PBEsol gives MgLi6Zn (P4/mmm) a mean atomic volume of 17.8 Å³ per atom.